Experimentally, undoped PdSe2 (distorted pyrite-type orthorhombic, Pbca) has a band gap of 0.4 eV.
Q: What does DD-RSH-CAM give for Te substituting for Se in PdSe2 (P21/c) (3.12% Te)?
A: The calculated widest gap near the Fermi level is 1.104 eV and the calculated gap between filled and empty levels is 1.104 eV.

Q: What does PET-OMAD-S (machine-learned potential) give for thallium on the aluminum site (Tl_Al) in tetragonal SrRhAl4Si2 (P4/mmm) (1 out of 16)?
A: The substitution energy is 1.41 eV.

Task: estimate the r²SCAN+rVV10 result for a neutral missing iron atom (v_Fe) (site 1 of 3) in orthorhombic Fe5Ga3 (Cmmm) (32-site supercell, μ_Fe at the Fe-rich limit) (remark: doubtful: it includes the strain energy of another functional's geometry).
Answer: defect formation energy 1.59 eV

Q: What does r2SCAN give for Sr3In7Ga4 (P-1)?
A: The density of states within about 0.4 eV of the Fermi level is 0.323 states/eV per atom.

Q: What does HSE06 give for orthorhombic BaPtGaPbGe (Aem2)?
A: The energy of formation is -0.65 eV per atom.

Task: estimate the SCAN+rVV10 result for ZnTa2SO5 (P1) (middle pair).
Answer: calculated widest gap near the Fermi level 2.824 eV and calculated gap between filled and empty levels 2.824 eV

Task: estimate the PET-OMat-S (machine-learned potential) result for a neutral tungsten-on-molybdenum antisite defect (W_Mo) (site 1 of 2) in monoclinic TaWMo2N4 (C2) (24 atoms per supercell, pure elements as reference).
Answer: defect formation energy 0.38 eV

Q: What does r²SCAN+D3(BJ) give for a sheet of TiSn2TaS8 (P2/m) (3 layers)?
A: The cleavage energy is 0.35 J/m².